Calculated properties

At the HSE06 with spin–orbit coupling level, the junction between Ge0.78125Si0.21875 and Ge, (001) orientation, at the in-plane lattice constant of Ge0.78125Si0.21875 shows a conduction band lineup (Ge measured from Ge0.78125Si0.21875) of 0.000647 eV, a valence band lineup (Ge0.78125Si0.21875 measured from Ge) of -0.226 eV, a calculated band gap of Ge0.78125Si0.21875 of 0.933 eV and a calculated band gap of Ge of 0.708 eV.
According to HSE06 with spin–orbit coupling, In0.5625Ga0.4375As/In0.4375Al0.4375Ga0.125As0.8125Sb0.1875 on InP(001) has a conduction band lineup (In0.4375Al0.4375Ga0.125As0.8125Sb0.1875 measured from In0.5625Ga0.4375As) of 0.525 eV, a valence band lineup (In0.5625Ga0.4375As measured from In0.4375Al0.4375Ga0.125As0.8125Sb0.1875) of 0.0203 eV, a calculated band gap of In0.5625Ga0.4375As of 0.601 eV and a calculated band gap of In0.4375Al0.4375Ga0.125As0.8125Sb0.1875 of 1.15 eV.
At the HSE06 with spin–orbit coupling level, In0.5625Al0.125Ga0.3125As0.4375P0.5625/In0.5Al0.5As on InP(001) shows a conduction band lineup (In0.5Al0.5As measured from In0.5625Al0.125Ga0.3125As0.4375P0.5625) of 0.178 eV, a valence band lineup (In0.5625Al0.125Ga0.3125As0.4375P0.5625 measured from In0.5Al0.5As) of 0.0520 eV, a calculated band gap of In0.5625Al0.125Ga0.3125As0.4375P0.5625 of 1.20 eV and a calculated band gap of In0.5Al0.5As of 1.43 eV.
At the HSE06 with spin–orbit coupling level, the junction between ZnO and Mg0.25Cd0.125Zn0.625O, (0001) orientation, at the in-plane lattice constant of GaN shows a conduction band lineup (Mg0.25Cd0.125Zn0.625O measured from ZnO) of -0.0329 eV, a calculated band gap of ZnO of 2.46 eV and a calculated band gap of Mg0.25Cd0.125Zn0.625O of 2.66 eV.
At the HSE06 with spin–orbit coupling level, the junction between Zn0.375Cd0.625S0.5625Se0.4375 and MgS, (001) orientation, at the in-plane lattice constant of GaAs shows a conduction band lineup (MgS measured from Zn0.375Cd0.625S0.5625Se0.4375) of 1.21 eV, a valence band lineup (Zn0.375Cd0.625S0.5625Se0.4375 measured from MgS) of 1.36 eV, a calculated band gap of Zn0.375Cd0.625S0.5625Se0.4375 of 1.96 eV and a calculated band gap of MgS of 4.53 eV.
At the a dielectric-dependent hybrid with spin–orbit coupling level, SrHfO3/LaScO3 on SrHfO3(001) (remark: this method failed a lab check: barrier for electrons) shows a conduction band lineup (LaScO3 measured from SrHfO3) of 0.173 eV.
According to HSE06 with spin–orbit coupling, the junction between ZnTe0.75Se0.25 and MgSe, (001) orientation, at the in-plane lattice constant of ZnTe0.75Se0.25 has a conduction band lineup (MgSe measured from ZnTe0.75Se0.25) of -0.00376 eV, a valence band lineup (ZnTe0.75Se0.25 measured from MgSe) of 1.62 eV, a calculated band gap of ZnTe0.75Se0.25 of 1.87 eV and a calculated band gap of MgSe of 3.49 eV.
According to HSE06 with spin–orbit coupling, In0.3125Al0.625Ga0.0625As0.6875Sb0.3125/In0.375Al0.5625Ga0.0625As on InP(110) has a conduction band lineup (In0.375Al0.5625Ga0.0625As measured from In0.3125Al0.625Ga0.0625As0.6875Sb0.3125) of -0.233 eV, a valence band lineup (In0.3125Al0.625Ga0.0625As0.6875Sb0.3125 measured from In0.375Al0.5625Ga0.0625As) of 0.320 eV, a calculated band gap of In0.3125Al0.625Ga0.0625As0.6875Sb0.3125 of 1.34 eV and a calculated band gap of In0.375Al0.5625Ga0.0625As of 1.43 eV.
At the HSE06 with spin–orbit coupling level, In0.125Ga0.875N/Al0.375Ga0.625N on In0.3125Al0.6875N(0001) shows a conduction band lineup (Al0.375Ga0.625N measured from In0.125Ga0.875N) of 0.704 eV, a calculated band gap of In0.125Ga0.875N of 2.67 eV and a calculated band gap of Al0.375Ga0.625N of 3.57 eV.
According to HSE06 with spin–orbit coupling, the junction between Ga0.4375In0.5625As and In0.375Al0.625As0.875P0.125, (001) orientation, at the in-plane lattice constant of In0.625Al0.375As has a conduction band lineup (In0.375Al0.625As0.875P0.125 measured from Ga0.4375In0.5625As) of 0.755 eV, a valence band lineup (Ga0.4375In0.5625As measured from In0.375Al0.625As0.875P0.125) of 0.288 eV, a calculated band gap of Ga0.4375In0.5625As of 0.540 eV and a calculated band gap of In0.375Al0.625As0.875P0.125 of 1.58 eV.
According to HSE06 with spin–orbit coupling, the junction between In0.1875Al0.0625Ga0.75As and GaAs, (001) orientation, at the in-plane lattice constant of GaAs has a conduction band lineup (GaAs measured from In0.1875Al0.0625Ga0.75As) of 0.137 eV, a valence band lineup (In0.1875Al0.0625Ga0.75As measured from GaAs) of 0.0460 eV, a calculated band gap of In0.1875Al0.0625Ga0.75As of 1.12 eV and a calculated band gap of GaAs of 1.30 eV.
At the HSE06 with spin–orbit coupling level, the junction between In0.125Ga0.875As0.875P0.125 and In0.0625Ga0.9375As0.4375P0.5625, (001) orientation, at the in-plane lattice constant of In0.0625Al0.9375As shows a conduction band lineup (In0.0625Ga0.9375As0.4375P0.5625 measured from In0.125Ga0.875As0.875P0.125) of 0.301 eV, a valence band lineup (In0.125Ga0.875As0.875P0.125 measured from In0.0625Ga0.9375As0.4375P0.5625) of 0.108 eV, a calculated band gap of In0.125Ga0.875As0.875P0.125 of 1.17 eV and a calculated band gap of In0.0625Ga0.9375As0.4375P0.5625 of 1.58 eV.
At the HSE06 with spin–orbit coupling level, the junction between Ga0.0625Al0.9375N and In0.3125Al0.1875Ga0.5N, (0001) orientation, at the in-plane lattice constant of GaN shows a conduction band lineup (In0.3125Al0.1875Ga0.5N measured from Ga0.0625Al0.9375N) of -1.86 eV, a calculated band gap of Ga0.0625Al0.9375N of 4.93 eV and a calculated band gap of In0.3125Al0.1875Ga0.5N of 2.33 eV.
According to HSE06 with spin–orbit coupling, Al0.75Ga0.25As0.5625Sb0.4375/In0.125Al0.875As0.5625Sb0.4375 on InP(001) has a conduction band lineup (In0.125Al0.875As0.5625Sb0.4375 measured from Al0.75Ga0.25As0.5625Sb0.4375) of -0.0298 eV, a valence band lineup (Al0.75Ga0.25As0.5625Sb0.4375 measured from In0.125Al0.875As0.5625Sb0.4375) of 0.0423 eV, a calculated band gap of Al0.75Ga0.25As0.5625Sb0.4375 of 1.54 eV and a calculated band gap of In0.125Al0.875As0.5625Sb0.4375 of 1.56 eV.
At the a dielectric-dependent hybrid with spin–orbit coupling level, the junction between β-Ga1.75In0.25O3 and β-Al0.5In0.25Ga1.25O3, (001) orientation, at the in-plane lattice constant of β-Ga1.75In0.25O3 shows a conduction band lineup (β-Al0.5In0.25Ga1.25O3 measured from β-Ga1.75In0.25O3) of 0.324 eV, a calculated band gap of β-Ga1.75In0.25O3 of 4.74 eV and a calculated band gap of β-Al0.5In0.25Ga1.25O3 of 4.98 eV.
According to HSE06 with spin–orbit coupling, the junction between In0.125Al0.8125Ga0.0625As0.875Sb0.125 and Ga0.75Al0.25As, (001) orientation, at the in-plane lattice constant of GaAs has a conduction band lineup (Ga0.75Al0.25As measured from In0.125Al0.8125Ga0.0625As0.875Sb0.125) of 0.0526 eV, a valence band lineup (In0.125Al0.8125Ga0.0625As0.875Sb0.125 measured from Ga0.75Al0.25As) of -0.0246 eV, a calculated band gap of In0.125Al0.8125Ga0.0625As0.875Sb0.125 of 1.60 eV and a calculated band gap of Ga0.75Al0.25As of 1.62 eV.
At the HSE06 with spin–orbit coupling level, the junction between GaSb and In0.9375Al0.0625As0.75Sb0.25, (001) orientation, at the in-plane lattice constant of GaSb shows a conduction band lineup (In0.9375Al0.0625As0.75Sb0.25 measured from GaSb) of -0.761 eV, a valence band lineup (GaSb measured from In0.9375Al0.0625As0.75Sb0.25) of 0.347 eV, a calculated band gap of GaSb of 0.589 eV and a calculated band gap of In0.9375Al0.0625As0.75Sb0.25 of 0.175 eV.
At the HSE06 with spin–orbit coupling level, the junction between Hg0.25Cd0.6875Mg0.0625Te and InSb, (110) orientation, at the in-plane lattice constant of MgTe (remark: this method failed a lab check: barrier for electrons) shows a conduction band lineup (InSb measured from Hg0.25Cd0.6875Mg0.0625Te) of -0.196 eV.
According to HSE06 with spin–orbit coupling, Al0.875Ga0.125Sb/Al0.75Ga0.25Sb on GaSb(110) has a conduction band lineup (Al0.75Ga0.25Sb measured from Al0.875Ga0.125Sb) of 0.0170 eV, a valence band lineup (Al0.875Ga0.125Sb measured from Al0.75Ga0.25Sb) of -0.0542 eV, a calculated band gap of Al0.875Ga0.125Sb of 1.38 eV and a calculated band gap of Al0.75Ga0.25Sb of 1.34 eV.
At the HSE06 with spin–orbit coupling level, the junction between GaSb and Ga0.875In0.125Sb, (110) orientation, at the in-plane lattice constant of Ga0.875In0.125Sb shows a conduction band lineup (Ga0.875In0.125Sb measured from GaSb) of -0.0408 eV, a valence band lineup (GaSb measured from Ga0.875In0.125Sb) of 0.00535 eV, a calculated band gap of GaSb of 0.451 eV and a calculated band gap of Ga0.875In0.125Sb of 0.416 eV.
According to a dielectric-dependent hybrid with spin–orbit coupling, the junction between SrGeO3 and Bi0.5La0.5AlO3, (001) orientation, at the in-plane lattice constant of Bi0.5La0.5AlO3 (remark: this method failed a lab check: barrier for electrons) has a conduction band lineup (Bi0.5La0.5AlO3 measured from SrGeO3) of 1.99 eV.
At the HSE06 with spin–orbit coupling level, the junction between GaSb0.875As0.125 and GaSb, (001) orientation, at the in-plane lattice constant of GaSb shows a conduction band lineup (GaSb measured from GaSb0.875As0.125) of 0.162 eV, a valence band lineup (GaSb0.875As0.125 measured from GaSb) of -0.0111 eV, a calculated band gap of GaSb0.875As0.125 of 0.438 eV and a calculated band gap of GaSb of 0.589 eV.
At the HSE06 with spin–orbit coupling level, InAs/In0.8125Al0.1875As0.6875P0.3125 on InP(001) shows a conduction band lineup (In0.8125Al0.1875As0.6875P0.3125 measured from InAs) of 0.413 eV, a valence band lineup (InAs measured from In0.8125Al0.1875As0.6875P0.3125) of 0.310 eV, a calculated band gap of InAs of 0.319 eV and a calculated band gap of In0.8125Al0.1875As0.6875P0.3125 of 1.04 eV.
At the HSE06 with spin–orbit coupling level, the junction between In0.25Al0.1875Ga0.5625As and In0.0625Ga0.9375As0.75P0.25, (001) orientation, at the in-plane lattice constant of GaAs shows a conduction band lineup (In0.0625Ga0.9375As0.75P0.25 measured from In0.25Al0.1875Ga0.5625As) of 0.0816 eV, a valence band lineup (In0.25Al0.1875Ga0.5625As measured from In0.0625Ga0.9375As0.75P0.25) of 0.0837 eV, a calculated band gap of In0.25Al0.1875Ga0.5625As of 1.26 eV and a calculated band gap of In0.0625Ga0.9375As0.75P0.25 of 1.43 eV.